Compound, Space group, Case, Method, Remark, Result
tetragonal SrMnFeP2, No. 119, -, r2SCAN + spin-orbit coupling, -, "orbital moments (spins along c, Sr) -0.003 μB; orbital moments (spins along c, Mn) 0.009 μB; orbital moments (spins along c, Fe) 0.044 μB; orbital moments (spins along a, Sr) -0.002 μB; orbital moments (spins along a, Mn) 0.011 μB"
tetragonal ScZrRhAu, No. 99, -, r2SCAN meta-GGA, -, field gradient Vzz (Au) -9.22 ×10²¹ V/m²; field gradient's asymmetry (Au) 0.00; quadrupole coupling size (Au) 122 MHz; highest NQR line (Au) 61.0 MHz
amorphous InGaZnO4, -, "Cu on Ga's site, mean over sites", r2SCAN meta-GGA, the same calculation in HSE06 failed its lab check; a learned potential made the glass, transition level above valence band (0/-1) 0.78 eV; transition level above valence band (-1/-2) 2.31 eV
tetragonal V2Te, No. 129, -, r2SCAN + spin-orbit coupling, -, "orbital moments (spins along c, Te) 0.005 μB; orbital moments (spins along a, Te) 0.002 μB"
V2FeIr9, P4/mmm, -, r2SCAN + spin-orbit coupling, -, "orbital moments (spins along a, V) 0.015 μB; orbital moments (spins along c, Fe) 0.089 μB"
AuGa, Pnma, -, r2SCAN meta-GGA, -, field gradient Vzz (Au) -9.45 ×10²¹ V/m²; field gradient's asymmetry (Au) 0.75; quadrupole coupling size (Au) 125 MHz; highest NQR line (Au) 68.0 MHz
tetragonal Co2Ni9Pd, No. 123, -, r2SCAN + spin-orbit coupling, -, "orbital moments (spins along c, Pd) 0.025 μB; orbital moments (spins along a, Pd) 0.023 μB"
R-Nb2O5, No. 12, "Ta_Nb, in the growth regime where the defect forms most readily", r2SCAN with HSE06 band edges, -, formation energy with Fermi level in mid gap 0.10 eV
hexagonal Zn4InGaO7, No. 194, mobile holes (h⁺), HSE06 + spin-orbit coupling, -, Seebeck coefficient at 900 K (doping 1e+18 per cm³) 785 μV/K; Seebeck coefficient at 900 K (doping 1e+19 per cm³) 586 μV/K; Seebeck coefficient at 900 K (doping 1e+20 per cm³) 388 μV/K; Seebeck coefficient at 900 K (doping 1e+21 per cm³) 193 μV/K
monoclinic KNiAl2(PO4)3·2H2O, No. 15, T/K = 300, r2SCAN+U, -, lattice thermal conductivity within one 100 nm grain (a) 1.7 W/(m K)
monoclinic KNa(O2)2, No. 13, -, r2SCAN meta-GGA, -, electron density of states mass 14 m_e; effective density of conduction states at 300 K 1.4e+21 per cm³; distance to the next conduction band of its spin 0.00 eV; hole mass 27 m_e; hole density of states mass 20 m_e; effective density of valence states at 300 K 2.2e+21 per cm³
AcPtH2, R-3m, -, r2SCAN meta-GGA, -, field gradient Vzz (Pt) -63.8 ×10²¹ V/m²; field gradient's asymmetry (Pt) 0.00
monoclinic SrIrSn, No. 12, -, r2SCAN meta-GGA, -, quadrupole coupling size (Ir) 518 MHz; highest NQR line (Ir) 261 MHz
tetragonal La2Nb2Ge2N, No. 139, -, r2SCAN meta-GGA, -, field gradient Vzz (Ge) -1.40 ×10²¹ V/m²; field gradient's asymmetry (Ge) 0.00; quadrupole coupling size (Ge) 6.64 MHz; highest NQR line (Ge) 1.11 MHz
monoclinic AuScS2, No. 15, -, r2SCAN meta-GGA, -, field gradient Vzz (Au) -43.0 ×10²¹ V/m²; field gradient's asymmetry (Au) 0.06; quadrupole coupling size (Au) 569 MHz; highest NQR line (Au) 284 MHz
monoclinic RbAuBrCl2, No. 12, -, r2SCAN+rVV10 shifted to the HSE06 gap, -, refractive index at 589 nm 2.08
monoclinic NaAg2OsCl8, No. 10, -, r2SCAN+rVV10, -, field gradient Vzz (Ag) 2.29 ×10²¹ V/m²; field gradient's asymmetry (Ag) 0.12
tetragonal Ti12In3Ga, No. 123, -, r2SCAN meta-GGA, -, Curie Weiss temperature 594 K
Ti12AuIn3, P4/mmm, 197Au Mössbauer spectrum, r2SCAN meta-GGA, -, quadrupole splitting (Au) 0.25 mm/s; field gradient Vzz (Au) 2.34 ×10²¹ V/m²; field gradient's asymmetry (Au) 0.00
orthorhombic Ca2AuGeSi2, No. 69, -, r2SCAN meta-GGA, -, field gradient Vzz (Si) 1.69 ×10²¹ V/m²; field gradient's asymmetry (Si) 0.74
tetragonal YPt2Si2, No. 139, -, r2SCAN meta-GGA, -, lowest plasmon 15.12 eV
triclinic ZnInGaSe3S, No. 1, -, r2SCAN+rVV10, -, rms displacement along one axis at 0 K (Zn) 0.049 Å; rms displacement along one axis at 0 K (In) 0.041 Å; rms displacement along one axis at 0 K (Ga) 0.045 Å; rms displacement along one axis at 0 K (Se) 0.044 Å; rms displacement along one axis at 0 K (S) 0.053 Å
triclinic C13H9AuCl3N, No. 2, 197Au Mössbauer spectroscopy, r2SCAN+rVV10, -, quadrupole splitting (Au) 1.38 mm/s; field gradient Vzz (Au) 12.3 ×10²¹ V/m²; field gradient's asymmetry (Au) 0.60
monoclinic Zr(C2O4)(OH)2, No. 15, T/K = 300, r2SCAN meta-GGA, -, median lifetime (heat carriers along the best direction) 6.9 ps